Relaxed structures from a DFT study of the ligand transfer O* + GeF4 → O-GeF3* + F*, which hands F to a top Si atom (originally bonded to 4 O) on amorphous SiO2 with 1.4 free OH per nm²

They can include metastable forms and reference structures, such as a clean host or a free molecule. Learned potentials proposed many of the starting structures, and made any amorphous part.

A slab (F4GeH8O58Si29), relaxed in r2SCAN+rVV10 with the first 34 atoms held:
100
Lattice="12.0481 0 0 -0.1842 12.0409 0 0 0 27.5" pbc="T T F"
H 6.495 8.504 6
H 1.397 2.37 6.221
H 5.891 4.253 6.189
H 11.44 11.547 6.235
O 0.269 11.591 6.618
O 0.771 2.226 6.933
O 8.161 3.645 7.092
H 10.633 4.226 7.212
Si 6.606 3.958 7.436
Si 6.571 8.685 7.449
Si 0.771 0.764 7.654
O 7.192 10.182 7.743
H 2.94 4.14 7.884
Si 9.444 3.98 8.027
O 5.941 2.668 8.148
O 7.549 7.546 8.092
O 5.076 8.57 8.086
O 2.237 0.405 8.21
O 6.488 5.182 8.481
O 9.145 0.083 8.704
O 11.695 0.874 8.784
O 9.067 5.368 8.81
O 3.884 10.753 8.875
O 9.703 2.679 8.951
Si 7.654 6.183 8.968
Si 7.948 10.878 9
Si 3.326 0.06 9.347
Si 10.2 1.178 9.301
Si 4.285 9.267 9.312
O 8.806 9.659 9.647
O 2.968 8.441 9.835
O 6.863 11.426 10.101
O 5.329 9.28 10.562
O 2.308 11.819 10.685
Si 2.965 4.295 9.358
O 3.045 5.888 9.537
Si 5.339 2.514 9.637
O 4.486 1.145 9.655
O 4.323 3.701 10
O 1.737 3.647 10.22
O 7.399 6.406 10.554
Si 2.864 7.048 10.616
O 6.584 2.694 10.654
O 10.463 1.062 10.861
O 1.417 6.82 11.319
Si 9.124 9.539 11.276
O 9.182 3.243 11.556
O 4.104 7.128 11.672
O 10.542 10.168 11.731
Si 7.078 11.632 11.679
O 8.092 0.958 11.815
Si 7.733 2.535 11.758
Si 1.363 3.31 11.775
O 9.027 8.005 11.783
Si 10.449 2.267 11.93
O 11.812 3.117 11.889
Si 7.756 7.013 12.009
Si 5.063 8.423 11.957
O 7.973 10.354 12.085
Si 2.042 0.292 12.169
O 2.108 1.932 12.235
O 6.469 7.871 12.527
O 0.33 11.905 12.518
O 1.757 4.621 12.7
O 5.816 11.913 12.667
Si 1.22 6.169 12.793
O 4.335 9.386 13.024
Si 11.353 10.75 13.023
O 8.103 5.906 13.143
O 7.236 2.981 13.204
O 10.185 1.483 13.29
O 2.853 11.639 13.251
O 11.755 6.142 13.397
O 0.255 9.529 13.53
O 1.963 7.284 13.746
Si 3.641 10.449 14.029
O 10.283 11.265 14.184
Si 6.296 0.075 14.297
Si 9.377 0.479 14.286
O 7.725 11.693 14.346
Si 1.234 8.598 14.422
F 10.919 3.681 14.584
Si 7.576 2.644 14.759
Si 8.259 5.695 14.764
O 2.497 9.571 14.875
O 4.882 11.169 14.88
O 6.295 1.572 14.997
Si 11.369 6.442 14.955
O 9.781 6.238 15.139
O 8.853 1.738 15.258
O 7.898 4.17 15.283
H 7.167 7.546 15.383
O 0.112 7.828 15.402
O 7.197 6.607 15.573
F 11.622 1.464 15.788
F 1.452 3.227 15.931
Ge 11.794 3.172 15.965
O 0.018 5.325 15.991
H 0.799 5.621 16.47
F 11.074 3.403 17.483

A slab (F4GeH8O58Si29), relaxed in r2SCAN+rVV10 with the first 34 atoms held:
100
Lattice="12.0481 0 0 -0.1842 12.0409 0 0 0 27.5" pbc="T T F"
H 6.495 8.504 6
H 1.397 2.37 6.221
H 5.891 4.253 6.189
H 11.44 11.547 6.235
O 0.269 11.591 6.618
O 0.771 2.226 6.933
O 8.161 3.645 7.092
H 10.633 4.226 7.212
Si 6.606 3.958 7.436
Si 6.571 8.685 7.449
Si 0.771 0.764 7.654
O 7.192 10.182 7.743
H 2.94 4.14 7.884
Si 9.444 3.98 8.027
O 5.941 2.668 8.148
O 7.549 7.546 8.092
O 5.076 8.57 8.086
O 2.237 0.405 8.21
O 6.488 5.182 8.481
O 9.145 0.083 8.704
O 11.695 0.874 8.784
O 9.067 5.368 8.81
O 3.884 10.753 8.875
O 9.703 2.679 8.951
Si 7.654 6.183 8.968
Si 7.948 10.878 9
Si 3.326 0.06 9.347
Si 10.2 1.178 9.301
Si 4.285 9.267 9.312
O 8.806 9.659 9.647
O 2.968 8.441 9.835
O 6.863 11.426 10.101
O 5.329 9.28 10.562
O 2.308 11.819 10.685
Si 2.967 4.294 9.359
O 3.047 5.887 9.536
Si 5.34 2.513 9.636
O 4.485 1.145 9.655
O 4.325 3.701 10.001
O 1.738 3.646 10.221
O 7.4 6.405 10.554
Si 2.865 7.047 10.615
O 6.587 2.69 10.651
O 10.461 1.06 10.861
O 1.417 6.818 11.316
Si 9.124 9.538 11.276
O 9.183 3.241 11.558
O 4.104 7.127 11.671
O 10.543 10.166 11.73
Si 7.077 11.63 11.68
O 8.091 0.958 11.823
Si 7.732 2.534 11.759
Si 1.364 3.309 11.776
O 9.027 8.005 11.783
Si 10.45 2.265 11.93
O 11.812 3.116 11.888
Si 7.756 7.013 12.01
Si 5.062 8.423 11.957
O 7.974 10.354 12.085
Si 2.042 0.291 12.169
O 2.108 1.931 12.235
O 6.469 7.872 12.524
O 0.331 11.904 12.518
O 1.756 4.621 12.701
O 5.815 11.91 12.667
Si 1.219 6.169 12.789
O 4.333 9.385 13.023
Si 11.351 10.749 13.023
O 8.102 5.907 13.146
O 7.23 2.986 13.201
O 2.853 11.638 13.25
O 10.19 1.481 13.291
O 11.752 6.144 13.391
O 0.252 9.527 13.532
O 1.962 7.283 13.743
Si 3.64 10.448 14.029
O 10.28 11.262 14.183
Si 6.295 0.073 14.297
Si 9.375 0.479 14.284
O 7.723 11.692 14.349
Si 1.234 8.597 14.421
F 10.883 3.689 14.588
Si 7.571 2.646 14.755
Si 8.259 5.697 14.766
Si 11.369 6.44 14.95
O 2.496 9.569 14.875
O 4.881 11.168 14.881
O 6.292 1.572 14.993
O 9.782 6.241 15.139
O 8.849 1.741 15.251
O 7.89 4.173 15.281
H 7.225 7.561 15.447
O 0.113 7.824 15.402
O 7.202 6.611 15.579
F 11.604 1.46 15.774
F 1.45 3.206 15.839
Ge 11.795 3.168 15.94
O 0.025 5.316 15.975
H 0.793 5.619 16.47
F 11.127 3.397 17.483

A slab (F4GeH8O58Si29), relaxed in r2SCAN+rVV10 with the first 34 atoms held:
100
Lattice="12.0481 0 0 -0.1842 12.0409 0 0 0 27.5" pbc="T T F"
H 6.495 8.504 6
H 1.397 2.37 6.221
H 5.891 4.253 6.189
H 11.44 11.547 6.235
O 0.269 11.591 6.618
O 0.771 2.226 6.933
O 8.161 3.645 7.092
H 10.633 4.226 7.212
Si 6.606 3.958 7.436
Si 6.571 8.685 7.449
Si 0.771 0.764 7.654
O 7.192 10.182 7.743
H 2.94 4.14 7.884
Si 9.444 3.98 8.027
O 5.941 2.668 8.148
O 7.549 7.546 8.092
O 5.076 8.57 8.086
O 2.237 0.405 8.21
O 6.488 5.182 8.481
O 9.145 0.083 8.704
O 11.695 0.874 8.784
O 9.067 5.368 8.81
O 3.884 10.753 8.875
O 9.703 2.679 8.951
Si 7.654 6.183 8.968
Si 7.948 10.878 9
Si 3.326 0.06 9.347
Si 10.2 1.178 9.301
Si 4.285 9.267 9.312
O 8.806 9.659 9.647
O 2.968 8.441 9.835
O 6.863 11.426 10.101
O 5.329 9.28 10.562
O 2.308 11.819 10.685
Si 2.972 4.29 9.357
O 3.044 5.883 9.538
Si 5.34 2.507 9.634
O 4.482 1.144 9.652
O 4.333 3.7 10.003
O 1.74 3.632 10.205
O 6.593 2.645 10.643
O 7.396 6.4 10.555
Si 2.868 7.046 10.613
O 10.465 1.081 10.87
O 1.42 6.837 11.316
Si 9.103 9.524 11.277
O 9.166 3.244 11.549
O 4.102 7.121 11.672
O 10.512 10.189 11.709
Si 7.069 11.618 11.683
Si 7.731 2.512 11.758
Si 1.369 3.317 11.766
O 9.022 7.99 11.778
O 8.113 0.934 11.854
Si 10.453 2.297 11.93
O 11.812 3.155 11.889
Si 7.745 7.004 12.017
Si 5.059 8.419 11.955
O 7.945 10.328 12.085
Si 2.036 0.297 12.161
O 2.103 1.935 12.23
O 6.462 7.871 12.522
O 0.316 11.922 12.487
O 5.791 11.909 12.646
O 1.792 4.629 12.67
Si 1.203 6.155 12.77
O 4.305 9.381 13.003
Si 11.325 10.782 12.985
O 7.201 2.961 13.188
O 8.069 5.89 13.152
O 10.207 1.589 13.34
O 11.714 6.077 13.297
O 2.827 11.636 13.252
O 0.205 9.547 13.504
O 1.865 7.277 13.775
Si 3.612 10.433 14.016
O 10.271 11.34 14.144
Si 9.327 0.527 14.246
Si 6.261 0.059 14.281
O 7.698 11.709 14.318
Si 1.171 8.619 14.406
Si 7.494 2.636 14.754
Si 8.226 5.654 14.772
O 2.458 9.555 14.845
Si 11.367 6.242 14.878
O 4.856 11.148 14.864
O 6.23 1.555 14.982
F 9.571 8.741 14.968
O 9.806 5.958 15.122
O 8.795 1.758 15.24
O 7.738 4.164 15.287
O -0.087 7.811 15.313
H 7.522 7.61 15.545
O 7.301 6.677 15.608
O 0.237 5.188 15.683
F -0.01 10.09 16.241
Ge 10.608 9.124 16.293
H 0.177 5.128 16.638
F 9.595 10.317 16.999
F 10.565 7.911 17.494

A slab (F4GeH8O58Si29), relaxed in r2SCAN+rVV10 with the first 34 atoms held:
100
Lattice="12.0481 0 0 -0.1842 12.0409 0 0 0 27.5" pbc="T T F"
H 6.495 8.504 6
H 1.397 2.37 6.221
H 5.891 4.253 6.189
H 11.44 11.547 6.235
O 0.269 11.591 6.618
O 0.771 2.226 6.933
O 8.161 3.645 7.092
H 10.633 4.226 7.212
Si 6.606 3.958 7.436
Si 6.571 8.685 7.449
Si 0.771 0.764 7.654
O 7.192 10.182 7.743
H 2.94 4.14 7.884
Si 9.444 3.98 8.027
O 5.941 2.668 8.148
O 7.549 7.546 8.092
O 5.076 8.57 8.086
O 2.237 0.405 8.21
O 6.488 5.182 8.481
O 9.145 0.083 8.704
O 11.695 0.874 8.784
O 9.067 5.368 8.81
O 3.884 10.753 8.875
O 9.703 2.679 8.951
Si 7.654 6.183 8.968
Si 7.948 10.878 9
Si 3.326 0.06 9.347
Si 10.2 1.178 9.301
Si 4.285 9.267 9.312
O 8.806 9.659 9.647
O 2.968 8.441 9.835
O 6.863 11.426 10.101
O 5.329 9.28 10.562
O 2.308 11.819 10.685
Si 3.038 4.289 9.378
O 4.464 1.147 9.641
Si 5.367 2.465 9.625
O 3.018 5.876 9.612
O 4.427 3.711 10.019
O 1.826 3.59 10.209
O 6.709 2.34 10.528
O 7.321 6.416 10.529
Si 2.82 7.066 10.663
O 10.396 1.074 10.881
Si 9.125 9.451 11.263
O 1.378 6.911 11.4
O 9.112 3.206 11.612
O 11.777 3.239 11.705
O 4.066 7.133 11.708
O 10.576 10.022 11.675
Si 7.069 11.546 11.7
Si 7.695 2.46 11.772
Si 1.351 3.358 11.754
O 8.969 7.925 11.775
Si 10.479 2.327 11.911
Si 5.02 8.437 11.948
Si 7.646 6.995 12.004
O 7.993 10.298 12.076
Si 2 0.298 12.154
O 8.171 0.864 12.171
O 1.975 1.934 12.247
O 6.424 7.928 12.524
O 0.326 11.784 12.48
O 5.766 11.838 12.602
O 1.755 4.679 12.652
Si 1.078 6.186 12.836
O 4.244 9.437 12.919
O 6.859 3.011 12.992
Si 11.26 10.716 12.989
O 7.809 5.818 13.087
O 2.867 11.744 13.231
O 11.592 5.892 13.292
O 10.381 1.663 13.358
O 0.022 9.54 13.788
Si 9.132 0.598 13.918
O 1.611 7.306 13.912
O 10.043 11.367 13.879
Si 3.613 10.496 13.95
Si 6.014 12.033 14.261
O 7.601 11.672 14.396
H 11.218 2.866 14.486
Si 7.119 2.657 14.568
Si 11.115 5.1 14.65
Si 1.197 8.738 14.591
O 11.755 3.633 14.744
Si 7.967 5.448 14.679
O 5.98 1.511 14.845
O 8.545 1.917 14.791
O 9.531 5.082 14.811
O 2.505 9.669 14.788
O 4.841 11.084 14.86
O 7.116 4.14 15.2
F 9.903 8.111 15.499
O 7.475 6.65 15.624
H 8.031 7.433 15.665
F 11.712 5.927 15.865
O 0.631 8.478 16.095
Ge 11.072 8.574 16.669
F 10.673 10.178 17.05
F 10.821 7.65 18.056

A slab (F4GeH8O58Si29), relaxed in r2SCAN+rVV10 with the first 34 atoms held:
100
Lattice="12.0481 0 0 -0.1842 12.0409 0 0 0 27.5" pbc="T T F"
H 6.495 8.504 6
H 1.397 2.37 6.221
H 5.891 4.253 6.189
H 11.44 11.547 6.235
O 0.269 11.591 6.618
O 0.771 2.226 6.933
O 8.161 3.645 7.092
H 10.633 4.226 7.212
Si 6.606 3.958 7.436
Si 6.571 8.685 7.449
Si 0.771 0.764 7.654
O 7.192 10.182 7.743
H 2.94 4.14 7.884
Si 9.444 3.98 8.027
O 5.941 2.668 8.148
O 7.549 7.546 8.092
O 5.076 8.57 8.086
O 2.237 0.405 8.21
O 6.488 5.182 8.481
O 9.145 0.083 8.704
O 11.695 0.874 8.784
O 9.067 5.368 8.81
O 3.884 10.753 8.875
O 9.703 2.679 8.951
Si 7.654 6.183 8.968
Si 7.948 10.878 9
Si 3.326 0.06 9.347
Si 10.2 1.178 9.301
Si 4.285 9.267 9.312
O 8.806 9.659 9.647
O 2.968 8.441 9.835
O 6.863 11.426 10.101
O 5.329 9.28 10.562
O 2.308 11.819 10.685
Si 3.035 4.289 9.377
O 4.464 1.148 9.641
Si 5.366 2.467 9.626
O 3.013 5.876 9.609
O 4.426 3.713 10.018
O 1.825 3.588 10.208
O 6.702 2.35 10.539
O 7.327 6.411 10.534
Si 2.818 7.066 10.662
O 10.392 1.069 10.881
Si 9.129 9.451 11.261
O 1.378 6.911 11.4
O 9.117 3.203 11.609
O 11.785 3.223 11.709
O 4.067 7.129 11.704
O 10.582 10.026 11.657
Si 7.07 11.542 11.7
Si 7.699 2.459 11.775
Si 1.358 3.354 11.755
O 8.974 7.925 11.769
Si 10.481 2.319 11.911
Si 5.017 8.435 11.946
Si 7.649 7.003 12.006
O 7.998 10.297 12.074
Si 2 0.301 12.152
O 8.166 0.863 12.17
O 1.999 1.937 12.25
O 6.423 7.931 12.521
O 0.312 11.819 12.456
O 5.764 11.827 12.6
O 1.758 4.677 12.651
Si 1.072 6.181 12.833
O 4.233 9.429 12.918
O 6.885 3.012 13.011
Si 11.269 10.725 12.965
O 7.807 5.835 13.103
O 2.843 11.721 13.24
O 11.585 5.874 13.277
O 10.373 1.66 13.359
O 0.07 9.565 13.735
Si 9.139 0.581 13.924
O 1.6 7.298 13.916
O 10.052 11.359 13.867
Si 3.604 10.48 13.959
Si 6.016 12.015 14.257
O 7.603 11.656 14.388
H 11.214 2.852 14.478
Si 7.136 2.632 14.582
Si 11.109 5.087 14.636
Si 1.192 8.738 14.585
O 11.75 3.62 14.737
Si 7.966 5.433 14.675
O 5.987 1.494 14.845
O 8.556 1.888 14.818
O 9.525 5.054 14.819
O 2.517 9.643 14.815
O 4.838 11.075 14.86
F 9.995 8.015 15.029
O 7.132 4.115 15.227
O 7.475 6.691 15.553
F 11.719 5.911 15.848
O 0.542 8.504 16.061
Ge 10.9 8.516 16.384
H 7.186 6.535 16.454
F 10.398 10.098 16.746
F 10.47 7.58 17.724

A slab (F4GeH8O58Si29), relaxed in r2SCAN+rVV10 with the first 34 atoms held:
100
Lattice="12.0481 0 0 -0.1842 12.0409 0 0 0 27.5" pbc="T T F"
H 6.495 8.504 6
H 1.397 2.37 6.221
H 5.891 4.253 6.189
H 11.44 11.547 6.235
O 0.269 11.591 6.618
O 0.771 2.226 6.933
O 8.161 3.645 7.092
H 10.633 4.226 7.212
Si 6.606 3.958 7.436
Si 6.571 8.685 7.449
Si 0.771 0.764 7.654
O 7.192 10.182 7.743
H 2.94 4.14 7.884
Si 9.444 3.98 8.027
O 5.941 2.668 8.148
O 7.549 7.546 8.092
O 5.076 8.57 8.086
O 2.237 0.405 8.21
O 6.488 5.182 8.481
O 9.145 0.083 8.704
O 11.695 0.874 8.784
O 9.067 5.368 8.81
O 3.884 10.753 8.875
O 9.703 2.679 8.951
Si 7.654 6.183 8.968
Si 7.948 10.878 9
Si 3.326 0.06 9.347
Si 10.2 1.178 9.301
Si 4.285 9.267 9.312
O 8.806 9.659 9.647
O 2.968 8.441 9.835
O 6.863 11.426 10.101
O 5.329 9.28 10.562
O 2.308 11.819 10.685
Si 3.035 4.29 9.377
O 4.464 1.148 9.641
Si 5.366 2.468 9.626
O 3.012 5.876 9.609
O 4.425 3.714 10.018
O 1.825 3.588 10.208
O 6.702 2.351 10.539
O 7.327 6.411 10.534
Si 2.818 7.066 10.661
O 10.393 1.069 10.881
Si 9.129 9.451 11.261
O 1.377 6.911 11.4
O 9.117 3.204 11.609
O 11.785 3.224 11.71
O 4.067 7.129 11.703
O 10.582 10.027 11.658
Si 7.07 11.542 11.699
Si 7.699 2.459 11.775
Si 1.358 3.354 11.756
O 8.974 7.925 11.769
Si 10.48 2.32 11.911
Si 5.017 8.435 11.946
Si 7.65 7.003 12.006
O 7.998 10.298 12.074
Si 2.001 0.3 12.153
O 8.166 0.863 12.17
O 1.998 1.937 12.25
O 6.423 7.93 12.521
O 0.313 11.817 12.458
O 5.764 11.827 12.6
O 1.758 4.677 12.652
Si 1.073 6.181 12.833
O 4.233 9.428 12.918
O 6.884 3.013 13.011
Si 11.269 10.725 12.967
O 7.811 5.834 13.102
O 2.846 11.722 13.239
O 11.586 5.874 13.279
O 10.372 1.66 13.359
O 0.068 9.563 13.738
Si 9.138 0.582 13.924
O 1.601 7.298 13.916
O 10.052 11.359 13.868
Si 3.605 10.481 13.958
Si 6.016 12.016 14.258
O 7.603 11.657 14.388
H 11.212 2.851 14.477
Si 7.135 2.633 14.582
Si 11.109 5.086 14.638
Si 1.193 8.738 14.586
O 11.749 3.619 14.736
Si 7.966 5.433 14.676
O 5.986 1.494 14.846
O 8.555 1.89 14.818
O 9.525 5.055 14.819
O 2.516 9.644 14.814
O 4.838 11.074 14.86
F 9.999 8.003 15.044
O 7.129 4.115 15.227
O 7.475 6.689 15.559
F 11.721 5.907 15.851
O 0.547 8.502 16.063
H 7.12 6.518 16.432
Ge 10.907 8.511 16.394
F 10.402 10.093 16.75
F 10.49 7.581 17.742

A slab (F4GeH8O58Si29), relaxed in r2SCAN+rVV10 with the first 34 atoms held:
100
Lattice="12.0481 0 0 -0.1842 12.0409 0 0 0 27.5" pbc="T T F"
H 6.495 8.504 6
H 1.397 2.37 6.221
H 5.891 4.253 6.189
H 11.44 11.547 6.235
O 0.269 11.591 6.618
O 0.771 2.226 6.933
O 8.161 3.645 7.092
H 10.633 4.226 7.212
Si 6.606 3.958 7.436
Si 6.571 8.685 7.449
Si 0.771 0.764 7.654
O 7.192 10.182 7.743
H 2.94 4.14 7.884
Si 9.444 3.98 8.027
O 5.941 2.668 8.148
O 7.549 7.546 8.092
O 5.076 8.57 8.086
O 2.237 0.405 8.21
O 6.488 5.182 8.481
O 9.145 0.083 8.704
O 11.695 0.874 8.784
O 9.067 5.368 8.81
O 3.884 10.753 8.875
O 9.703 2.679 8.951
Si 7.654 6.183 8.968
Si 7.948 10.878 9
Si 3.326 0.06 9.347
Si 10.2 1.178 9.301
Si 4.285 9.267 9.312
O 8.806 9.659 9.647
O 2.968 8.441 9.835
O 6.863 11.426 10.101
O 5.329 9.28 10.562
O 2.308 11.819 10.685
Si 2.956 4.298 9.367
O 4.471 1.151 9.647
Si 5.327 2.511 9.626
O 2.982 5.887 9.579
O 4.329 3.713 9.997
O 1.732 3.633 10.22
O 7.34 6.416 10.538
O 6.588 2.611 10.624
Si 2.843 7.064 10.648
O 10.468 1.097 10.876
Si 9.117 9.485 11.29
O 1.421 6.921 11.407
O 9.13 3.247 11.544
Si 7.711 2.492 11.748
O 4.098 7.12 11.685
Si 7.085 11.599 11.677
Si 1.332 3.353 11.781
O 8.974 7.947 11.796
O 10.538 10.073 11.813
O 8.123 0.919 11.874
Si 10.434 2.325 11.93
O 11.771 3.212 11.875
Si 5.038 8.432 11.94
Si 7.66 6.998 12.01
O 7.972 10.321 12.082
Si 2.025 0.297 12.164
O 2.008 1.937 12.236
O 6.436 7.923 12.534
O 0.361 11.784 12.55
O 5.794 11.873 12.621
O 1.755 4.67 12.687
Si 1.118 6.193 12.828
O 4.271 9.429 12.921
O 7.812 5.833 13.12
O 11.586 5.97 13.138
Si 11.311 10.716 13.107
O 7.135 2.927 13.16
O 2.914 11.749 13.231
O 10.213 1.637 13.355
O 1.638 7.287 13.938
O 0.089 9.521 13.851
Si 3.668 10.504 13.949
Si 9.292 0.577 14.219
O 10.219 11.383 14.158
Si 6.261 0.01 14.252
O 7.692 11.71 14.315
Si 10.95 5.826 14.617
Si 1.269 8.724 14.636
Si 7.312 2.583 14.737
O 9.612 4.955 14.694
Si 8.037 5.386 14.684
O 2.571 9.673 14.802
O 6.106 1.484 14.947
O 4.911 11.086 14.855
F 10.509 7.311 15.041
O 8.686 1.806 15.188
O 7.242 4.096 15.313
O 0.061 5.265 15.579
H 8.068 7.449 15.568
O 7.666 6.587 15.693
O 0.806 8.414 16.162
H 11.945 5.213 16.524
F 10.21 9.423 16.735
Ge 11.551 8.522 17.253
F 11.039 6.965 17.726
F 0.045 9.262 18.677

A slab (F4GeH8O58Si29), relaxed in r2SCAN+rVV10 with the first 34 atoms held:
100
Lattice="12.0481 0 0 -0.1842 12.0409 0 0 0 27.5" pbc="T T F"
H 6.495 8.504 6
H 1.397 2.37 6.221
H 5.891 4.253 6.189
H 11.44 11.547 6.235
O 0.269 11.591 6.618
O 0.771 2.226 6.933
O 8.161 3.645 7.092
H 10.633 4.226 7.212
Si 6.606 3.958 7.436
Si 6.571 8.685 7.449
Si 0.771 0.764 7.654
O 7.192 10.182 7.743
H 2.94 4.14 7.884
Si 9.444 3.98 8.027
O 5.941 2.668 8.148
O 7.549 7.546 8.092
O 5.076 8.57 8.086
O 2.237 0.405 8.21
O 6.488 5.182 8.481
O 9.145 0.083 8.704
O 11.695 0.874 8.784
O 9.067 5.368 8.81
O 3.884 10.753 8.875
O 9.703 2.679 8.951
Si 7.654 6.183 8.968
Si 7.948 10.878 9
Si 3.326 0.06 9.347
Si 10.2 1.178 9.301
Si 4.285 9.267 9.312
O 8.806 9.659 9.647
O 2.968 8.441 9.835
O 6.863 11.426 10.101
O 5.329 9.28 10.562
O 2.308 11.819 10.685
Si 3.06 4.285 9.363
O 3.132 5.879 9.529
O 4.479 1.135 9.64
Si 5.377 2.458 9.633
O 4.428 3.693 10.027
O 1.833 3.622 10.205
O 7.374 6.401 10.548
O 6.696 2.378 10.575
Si 2.867 7.034 10.601
O 10.39 1.059 10.874
O 1.402 6.769 11.248
Si 9.121 9.492 11.255
O 9.149 3.202 11.599
O 10.565 10.104 11.604
O 11.822 3.18 11.747
Si 1.393 3.321 11.748
O 4.087 7.122 11.675
Si 7.05 11.571 11.705
Si 7.72 2.481 11.795
O 9.007 7.97 11.776
Si 10.494 2.302 11.906
Si 7.711 7.008 12.011
Si 5.029 8.426 11.961
O 7.976 10.315 12.076
Si 1.997 0.286 12.153
O 8.157 0.878 12.172
O 2.07 1.923 12.232
O 0.271 11.907 12.429
O 6.443 7.892 12.516
O 5.745 11.878 12.609
O 1.777 4.625 12.669
Si 1.18 6.154 12.742
Si 11.278 10.758 12.916
O 4.261 9.382 13.003
O 6.986 3.081 13.062
O 8.028 5.896 13.137
O 10.379 1.601 13.332
O 11.712 6.059 13.328
O 2.762 11.617 13.253
O 0.149 9.584 13.553
O 1.868 7.322 13.66
O 10.061 11.308 13.883
Si 9.153 0.53 13.955
Si 3.539 10.415 14.023
Si 6.177 0.048 14.273
H 11.601 2.124 14.381
Si 1.119 8.589 14.395
O 7.576 11.652 14.387
Si 7.328 2.713 14.62
Si 8.186 5.697 14.761
O 6.108 1.593 14.869
O 8.663 1.835 14.878
Si 11.338 6.348 14.901
O 2.397 9.544 14.858
O 4.772 11.153 14.857
O 0.166 2.488 15.057
O 9.751 6.102 15.09
O 7.648 4.202 15.21
O -0.009 7.785 15.319
O 7.228 6.697 15.588
H 7.516 7.599 15.735
F 0.021 5.282 15.807
Ge 11.436 2.354 16.585
F 10.705 0.806 16.703
F 10.197 3.469 16.93
F 0.526 2.491 17.83
